Calculated properties

trigonal Al1 Li1 S2 in P3m1, (112̄0) surface plane, 11.3 Å film
functional: r²SCAN
conduction band minimum below the vacuum level: 3.47 eV

monoclinic Hf2 S5 Se3 Sn2 in Cm, freestanding sheet, 2 layers
functional: r²SCAN+rVV10
remark: doubtful
conduction band minimum below the vacuum level: 6.33 eV

orthorhombic Hf1 O4 Sn1 in Cmmm, (100) surface plane, 10.2 Å film
functional: GGA-PBEsol
conduction band minimum below the vacuum level: 6.14 eV

Ga1 P1, (110) surface plane, 5.8 Å film
functional: PBE+D3(BJ)
conduction band minimum below the vacuum level: 4.94 eV
expt.: electron affinity 3.45 eV (single crystal, (110) face, cleaved surface, approximate preliminary value, photoemission)